With PBEsol, we obtain for Sn2SiGeO8 [Pmmm] an average volume per atom of 10.5 Å3/atom.

Calculations on the In(Sn) defect in Ba2SnTiO6 [Fm-3m] (1 of 4 replaced) with LDA (remark: doubtful) yield a net spin magnetisation per cell of 0.328 Bohr magnetons and a maximum spin magnetic moment on a single atom of 0.026 Bohr magnetons.